First-principles data

hydroxylated (-111) surface of monoclinic HfO2, with 2.3 terminal and 2.3 bridging OH per nm², after 3.1 OH per nm² have been exchanged for Cl, one impact of a neutral 25 eV Ar atom, θ_i = 0°, aimed at a spot 0.1 Å from the highest-lying Hf atom, trajectory line 1.87 Å from O lying at the top and 0.10 Å from Hf lying 1.0 Å below the top, T = 0 K, depth counted down from the host's highest atom, negative above it by r²SCAN molecular dynamics (remark: the total energy wasn't well conserved; one trajectory, not a mean) -> gain in potential energy (at 519.5 fs) 5.27 eV
adsorbate-free GaN(10-10), recoil ejection of Ga from the surface, θ = 25° from the outward normal, φ random over open azimuths, Ga with 3 Ga-N surface bonds sitting 0.26 Å beneath the highest atom, E_R = 10.73 eV, 0.99 nm² cell, T = 0 K, one trajectory by r²SCAN molecular dynamics -> gain in potential energy (at 105.38 fs) 7.78 eV, gain in potential energy (at 130.64 fs) 8.10 eV